Calculated properties

| Formula | Symmetry | Case | Method | Remark | Result |
|---|---|---|---|---|---|
| Ga2PtRh3 | P2/m | +3% (001) biaxial strain | MACE-MPA-0 (machine-learned potential) | - | elastic strain energy 22.88 meV atom⁻¹; avg. in-plane stress (+ = tension) 7.856 GPa |
| CaO5PbZr | P-1 | under uniaxial strain of +1.2% in the [100] direction | PBEsol | without LO-TO splitting | highest Γ-point phonon frequency 683 1/cm |
| Pb4SSe2Te | P-4m2 | - | HISS+SOC | - | volume 40.2 Å3/atom |
| Cs2MgPbTe4 | I-42m | - | PBEsol | - | volume 38.1 Å3/atom |